Calculated properties

Formula & Case & Theory & Remark & Result \\
\hline
pristine TiN(100) & surface Ti atom (bonded to 5 N, and to Cl of the adsorbate; 0.1 Å above the adsorbate-free surface's top heavy atom; one of 2 alike) beside the adsorbed product of the step TiCl3* → TiCl2* + Cl* (earlier: TiCl4 dissociates at its bond to Cl), coverage 0.86 per nm² & r²SCAN ΔSCF on r²SCAN+rVV10 geometries & its lab check passed, but had no case like this; the product may have lower forms & core-level Ti 2p3/2 binding-energy shift (relative to the substrate's own line) 0.59 eV; initial-state part of the Ti 2p3/2 shift (relative to the substrate's own line) 0.65 eV; final-state (screening) part of the Ti 2p3/2 shift (relative to the substrate's own line) -0.06 eV \\
bare C54-TiSi2(001) & surface Ti atom (bonded to 7 Si, and to 5 C of the adsorbate; 0.4 Å above the adsorbate-free surface's top heavy atom) beside reacted TiCp(NMe2)3 (split into C6H18N3Ti (on Si and Ti) and C5H5 (on Ti)), coverage 0.64 per nm² & r²SCAN ΔSCF on r²SCAN+rVV10 geometries & its lab check passed, but had no case like this; the thin slab distorts; the surface is metastable, as it has a lower form; other products may be lower & core-level Ti 2p3/2 binding-energy shift (relative to the substrate's own line) 0.88 eV; initial-state part of the Ti 2p3/2 shift (relative to the substrate's own line) 1.23 eV; final-state (screening) part of the Ti 2p3/2 shift (relative to the substrate's own line) -0.35 eV \\
OH-terminated α-quartz SiO2(0001) with 9.7 OH nm⁻² as geminal silanols & Ti atom (bonded to 4 F, and to 2 O of the surface) of intact adsorbed TiF4, coverage 0.70 per nm² & r²SCAN ΔSCF on r²SCAN+rVV10 geometries & not checked against measurements; less sure, as electrons probably drifted into a level that the hole pulls down; less sure for a transition metal in a compound & core-level Ti 2p3/2 binding-energy shift (relative to Ti bonded to 4 F in gaseous TiF4) -2.15 eV; final-state (screening) part of the Ti 2p3/2 shift (relative to Ti bonded to 4 F in gaseous TiF4) -1.44 eV \\
OH-terminated β-Ga2O3(010) with 5.8 terminal and 5.8 bridging hydroxyls per nm² & Ti atom (in C6H18N3Ti; bonded to 3 N, and to 3 O of the surface) of the adsorbed product of the step O-H* + Ti(NMe2)4 → O-Ti(NMe2)3* + HNMe2, coverage 0.73 per nm² & HSE06 ΔSCF on r²SCAN+rVV10 geometries & not checked against measurements; the product may have lower forms; less sure for a transition metal in a compound & core-level Ti 2p3/2 binding-energy shift (relative to Ti bonded to 4 N in gaseous Ti(NMe2)4) 1.12 eV \\
clean (001) face of HfO2 in the monoclinic phase & Ti atom (bonded to 4 Cl, and to O of the surface) of intact adsorbed TiCl4, coverage 0.95 per nm² & HSE06 ΔSCF on r²SCAN+rVV10 geometries & not checked against measurements; the surface is metastable, as it has a lower form; at best metastable, as a reacted form is lower; less sure, as electrons probably drifted into a level that the hole pulls down; less sure for a transition metal in a compound & core-level Ti 2p3/2 binding-energy shift (relative to Ti bonded to 4 Cl in gaseous TiCl4) -1.30 eV \\
clean rutile TiO2(110) surface & surface Ti atom (bonded to 5 O, and to O of the adsorbate; 1.3 Å below the adsorbate-free surface's top heavy atom) beside reacted MoO2Cl2 (split into ClMoO2 (on O and Ti) and Cl (on Ti)), coverage 0.87 per nm² & PBEsol ΔSCF on r²SCAN+rVV10 geometries & its lab check passed, but had no case like this; other products may be lower; less sure for a transition metal in a compound & core-level Ti 2p3/2 binding-energy shift (relative to the substrate's own line) 0.30 eV \\
pristine GaAs(110) & Ti atom (in Cl3Ti; bonded to 3 Cl, and to As of the surface) of the adsorbed product of the step TiCl4 → TiCl3* + Cl*, coverage 0.74 per nm² & PBEsol ΔSCF on r²SCAN+rVV10 geometries & not checked against measurements; the product may have lower forms; less sure, as electrons probably drifted into a level that the hole pulls down; less sure for a transition metal in a compound & core-level Ti 2p3/2 binding-energy shift (relative to Ti bonded to 4 Cl in gaseous TiCl4) -3.59 eV \\
0.25 ML O(fcc)/Ir(111)-(2×2) & Ti atom (bonded to 4 F, and to O of the surface) of intact adsorbed TiF4, coverage 0.98 per nm² & PBEsol ΔSCF on r²SCAN+rVV10 geometries & not checked against measurements; partly dissociated, with a bond stretched by over 18%; a bond of the surface opens; less sure for a transition metal in a compound & core-level Ti 2p3/2 binding-energy shift (relative to Ti bonded to 4 F in gaseous TiF4, after adding the adsorbate-free surface's work function) -5.16 eV \\